First-principles data

Task: estimate the r2SCAN molecular dynamics result for one impact of a neutral 35 eV Ar atom on slab of Si$_{0.5}$Ge$_{0.5}$(100)-(2×1) with one Cl at each end of every surface dimer (normal incidence at 0 K, aimed 0.1 Å off the highest Si, the path missing an Cl 1.9 Å above the top by 0.64 Å and a top-level Si by 0.10 Å, z measured downward from the host's highest atom, negative above it) (remark: one trajectory, not a mean).
Answer: kinetic energy of the projectile (at 1 fs) 35.01 eV, kinetic energy of the projectile (at 6 fs) 34.93 eV, kinetic energy of the projectile (at 11 fs) 33.98 eV, kinetic energy of the projectile (at 16.2 fs) 28.03 eV, kinetic energy of the projectile (at 22.6 fs) 11.87 eV and kinetic energy of the projectile (at 24.4 fs) 9.38 eV

Task: estimate the r2SCAN molecular dynamics result for one impact of a neutral 5 eV O atom on WSe$_{2}$ (monolayer) (normal incidence, impact line 0.51 Å from a top Se atom and 1.48 Å from a W atom 1.7 Å below the top, slab at 0 K, at peak force on the projectile) (remark: the total energy wasn't well conserved; one trajectory, not a mean).
Answer: kinetic energy of the projectile 0.76 eV

Q: What does r2SCAN molecular dynamics give for one impact of a neutral 25 eV O atom on clean Ru(0001) (normal incidence, aimed 0.1 Å from the topmost Ru atom, impact parameters 0.10 Å to top-layer Ru and 1.48 Å to Ru lying 2.0 Å below the top, slab temperature 0 K, depth measured from the topmost host atom (negative above it)) (remark: the pseudopotentials make the closest collision's repulsion too high; one trajectory, not a mean)?
A: The kinetic energy of the projectile (at 22.3 fs) is 15.17 eV.

Q: What does r2SCAN molecular dynamics give for one impact of a neutral 5 eV Cl atom on Br/Si(100)-(2×1) (two Br per dimer, one on each atom) (normal incidence, impact parameter 0.93 Å to Br (2.1 Å above the top) and 0.70 Å to Si (at the top), slab at 0 K, depths below the host's highest atom, negative above it) (remark: one trajectory, not a mean)?
A: The kinetic energy of the projectile (at 75.3 fs) is 2.13 eV, the kinetic energy of the projectile (at 93.8 fs) is 2.11 eV, the kinetic energy of the projectile (at 133.1 fs) is 1.76 eV, the kinetic energy of the projectile (at 174.6 fs) is 1.74 eV, the kinetic energy of the projectile (at 195.1 fs) is 1.69 eV and the kinetic energy of the projectile (at 237 fs) is 1.66 eV.